Calculations on the reaction Sn-O-H* + LaCp3 → Sn-O-La(C5H5)2* + CpH (next cycle's ligand exchange; following O-H* + SnCl4 → O-SnCl3* + HCl and then O-SnCl3* + H2O → O-SnCl2(OH)* + HCl and then O-SnCl2(OH)* + H2O → O-SnCl(OH)2* + HCl and then O-SnCl(OH)2* + H2O → O-Sn(OH)3* + HCl; the grafted Sn is bonded to one O and one OH of the surface) on (101) face of α-cristobalite (SiO$_2$) bearing 4.9 single silanols (≡Si–OH) per square nanometre (cell area 1.63 nm²) with r2SCAN+rVV10 (remark: the starting surface has a lower form) yield an energy of the slab's highest occupied state with respect to vacuum after reaction and desorption of any gaseous byproduct of -5.79 eV, a lowest unoccupied orbital energy of the slab on the vacuum scale after the step, once any gaseous product has left of -2.69 eV and a Δμ$_⊥$ per cell after the step vs. the surface before it (positive outward, any gas product removed) of 0.19 e Å.